Computed values

Within a calculation of effective masses (r2SCAN on HSE06's structure, without spin-orbit coupling), AlGaCaO4 (space group Imma, #74) is found to have a ⟨mh*⟩ of 4.92 m_e, an electron density-of-states effective mass of 0.35 m_e, an effective electron mass mn* in the direction of lowest mass of 0.32 m_e, an effective electron mass mn* in the direction of largest mass of 0.40 m_e, a splitting between the lowest and next conduction bands at the conduction band minimum of 2.37 eV and a hole density-of-states effective mass of 8.61 m_e. Within r2SCAN, CuZnP (space group F-43m) is found to have a static εr of 36.9. PdRb3F5 (space group P4/mbm, #127) was studied in r2SCAN, where its V/N equals 19.6 Å3/atom. Within r2SCAN, of the electrons alone, at long wavelengths, NbTiLuO6 (space group R3, #146) is found to have a n of 2.096 and an optical birefringence of 0.240. ordered Na0.5Li0.5Cl (space group P4/mmm, #123) was studied in r2SCAN, where its mass density equals 2.13 g/cm³, its decomposition energy (negative if stable) equals 34 meV atom⁻¹ and its atomization energy per atom equals 3.36 eV atom⁻¹. CrSCl (space group Pmmn) was studied in r2SCAN+rVV10, where its me* equals 0.57 m_e. CeLiCs2Cl6 (space group Fm-3m, #225) was studied in time-dependent LDA, where its main EELS peak energy (TDDFT) equals 22.8 eV. tetragonal BiOBr (start: r²SCAN) was studied in GW (G0W0 from r2SCAN), where its theoretical band-gap energy equals 3.51 eV. Experiment gives it a band gap of 2.8 eV (matlockite (PbFCl type), approximate).